Compound  Symmetry  Case  Theory  Result  experiment
CoIn3  No. 136  -  r2SCAN  λ × mean-squared phonon energy 39.1 meV²; r2SCAN logarithmically averaged phonon energy ħω_log, with the spin-orbit coupling correction if any 10.5 meV  -
CoCs2O4Si  No. 36  -  HSE06, on the structure from r2SCAN+U, of the electrons alone, at long wavelengths  birefringence Δn 0.041; optical refractive index 1.698  -
Fe3GaSi2  P-3m1  -  r2SCAN  mean atomic volume 10.6 Å³/atom  -
CdMg2O3  No. 71  wavelength: 193, thickness: 1200, diameter: 40, bias: 3, gap: HSE06, bands: semilocal  a photodiode's simulation (drift-diffusion, with HSE06's gap and AMSET on r2SCAN's bands)  photodiode f_3dB 12.19 GHz; quantum efficiency at a wavelength of 193 nm 100 %; bandwidth-efficiency product (BEP) 12.19 GHz; J_sat 1916.0 A/cm²  -
Mn3Al2B2  P2/m  -  r2SCAN  E_f -0.34 eV per atom  -
rocksalt CTi  No. 225  -  r2SCAN, from the Fermi surface  mean plasma energy ħω_p 3.89 eV  -
fcc Pd  -  -  PBEsol  calculated E_gap 0.00 eV  band gap = 0 eV (a metal, no gap)
(31-2) Al7La2 surface  No. 12  -  r2SCAN  surface formation energy 0.88 J/m^2  -
N4Ti5Zr  No. 12  -  r2SCAN+DMFT at 600 K with no U on the anions  DMFT optical conductivity integrated up to 0.5 eV, normalized to the band-structure value 97 %; daylight transmittance at a film thickness of 10 nm from dynamical mean-field theory 26.6 %; solar absorptance α_s of the smooth metallic surface (DMFT) 42 %; optical absorption coefficient α at λ = 633 nm (DMFT) 65.1 per μm; DMFT reflectance at 633 nm 56 %; energy gap of the paramagnetic phase in the DMFT optical-response calculation 0.0 eV  -
Ti3MoGa2  Cmmm  -  r2SCAN  E_f -0.49 eV per atom  -
Ba3SrMg2Te2O12  R3m  (01-12) surface  r2SCAN  surface formation energy 1.24 J/m^2  -
Ga2MnO4  No. 74  -  HSE06  phonon mean-free-path at a normalised accumulated thermal conductivity of 0.5 at 300 K (Peierls–Boltzmann equation, HSE06) 121.9 nm; Γ_4ph/Γ_total of heat-carrying modes (300 K, BTE, HSE06) 5.5 %  -